With r2SCAN+SOC, we obtain for electrons in ScTiTaO6 (P42nm) a thermopower at 600 K for a doping level of 1e+18 cm⁻³ of -764 uV/K, a thermopower at 600 K for a doping level of 1e+19 cm⁻³ of -565 uV/K, a thermopower at 600 K for a doping level of 1e+20 cm⁻³ of -367 uV/K and a thermopower at 600 K for a doping level of 1e+21 cm⁻³ of -174 uV/K.
With HSE06, we obtain for holes in HoBi2O4Cl (P4/mmm) a thermopower at 600 K for a doping level of 1e+18 cm⁻³ of 665 uV/K, a thermopower at 600 K for a doping level of 1e+19 cm⁻³ of 467 uV/K, a thermopower at 600 K for a doping level of 1e+20 cm⁻³ of 275 uV/K and a thermopower at 600 K for a doping level of 1e+21 cm⁻³ of 123 uV/K.
Calculations on hole-type charge carriers in rhombohedral lanthanum silver oxide LaAgO₂ (R3̄m, rhombohedral) with HSE06+SOC yield a thermopower at 600 K for a doping level of 1e+18 cm⁻³ of 830 uV/K, a thermopower at 600 K for a doping level of 1e+19 cm⁻³ of 632 uV/K, a thermopower at 600 K for a doping level of 1e+20 cm⁻³ of 433 uV/K and a thermopower at 600 K for a doping level of 1e+21 cm⁻³ of 235 uV/K.
With HSE06+SOC, we obtain for conduction electrons in tetragonal silver mercury aluminum sulfide AgHg₂AlS₄ (I4̄2m, tetragonal) a thermopower at 600 K for a doping level of 1e+18 cm⁻³ of -357 uV/K, a thermopower at 600 K for a doping level of 1e+19 cm⁻³ of -174 uV/K and a thermopower at 600 K for a doping level of 1e+20 cm⁻³ of -55 uV/K.
Calculations on conduction electrons in orthorhombic calcium gallium oxide CaGa₂O₄ (Pna2₁, orthorhombic) with r2SCAN+SOC yield a thermopower at 600 K for a doping level of 1e+18 cm⁻³ of -457 uV/K, a thermopower at 600 K for a doping level of 1e+19 cm⁻³ of -263 uV/K and a thermopower at 600 K for a doping level of 1e+20 cm⁻³ of -100 uV/K.
With HSE06+SOC, we obtain for electrons in pyrite-type RuS2 (Pa-3) a thermopower at 600 K for a doping level of 1e+18 cm⁻³ of -460 uV/K, a thermopower at 600 K for a doping level of 1e+19 cm⁻³ of -266 uV/K and a thermopower at 600 K for a doping level of 1e+20 cm⁻³ of -102 uV/K.
With r2SCAN+SOC, we obtain for conduction electrons in tetragonal strontium selenide SrSe₂ (I4/mcm, tetragonal) (remark: The undoped crystal's own electrons and holes change the coefficient by 10 μV/K or more up to 10¹⁸ per cm³ at 900 K, and the second set's often at heavier doping and lower temperature too. Those values hang on the gap, and on giving electrons and holes the same relaxation time. r2SCAN usually makes a gap too narrow. HSE06 gives these bands a gap of 1.47 eV) a thermopower at 600 K for a doping level of 1e+18 cm⁻³ of -693 uV/K, a thermopower at 600 K for a doping level of 1e+19 cm⁻³ of -495 uV/K, a thermopower at 600 K for a doping level of 1e+20 cm⁻³ of -302 uV/K and a thermopower at 600 K for a doping level of 1e+21 cm⁻³ of -140 uV/K.
Calculations on hole-type charge carriers in rhombohedral SrAl₂O₇B₂ (R3̄c, rhombohedral) with r2SCAN+SOC (remark: The holes are so heavy that they may hop rather than move in bands, which the calculation assumes) yield a thermopower at 600 K for a doping level of 1e+18 cm⁻³ of 845 uV/K, a thermopower at 600 K for a doping level of 1e+19 cm⁻³ of 647 uV/K, a thermopower at 600 K for a doping level of 1e+20 cm⁻³ of 448 uV/K and a thermopower at 600 K for a doping level of 1e+21 cm⁻³ of 249 uV/K.